## one Rh atom on free-standing monolayer 1T-HfSe2 with two Se vacancies, one in each face and as close as they can be
rev-vdW-DF2 on r²SCAN+rVV10 geometries results
remark: not checked against measurements; the empty opening is metastable; assumes that the spin changes freely; leaving the opening costs more
penetration barrier through the sheet from the landing site: 1.23 eV